Computed values

A surface Zn atom (bonded to 3 O, and to O of the adsorbate; 0.1 Å above the adsorbate-free surface's top heavy atom) beside intact adsorbed HCOOH on bare (10-10) facet of hexagonal wurtzite ZnO (adsorbate coverage of 0.75 per nm²) was studied in HSE06 ΔSCF on r²SCAN+rVV10 geometries (remark: at best metastable, as a reacted form is lower), where its ΔBE(Zn 2p3/2) vs. the substrate peak equals 0.08 eV.